With r2SCAN meta-GGA, we obtain for CeNiCu [No. 12] (remark: the magnetic order is undecided) a magnetic moment per atom of 0.00 μB/atom.
Calculations on LaMg2Pd(0 0 1) surface [No. 63] with RPA, on RPBE's structures yield a RPA adsorption energy of CO of -0.96 eV.
With r2SCAN meta-GGA, we obtain for Ti5MoN6 [No. 151] a volumetric mass density of 6.07 g/cm³, an energy relative to competing phases of 33 meV/atom, an atomization energy per atom of 6.49 eV per atom and a total density of states (TDOS) at EF of 0.45 per eV per atom.
Calculations on kagome FeSn [P6/mmm] with r2SCAN meta-GGA yield a ΔHf of 0.07 eV per atom.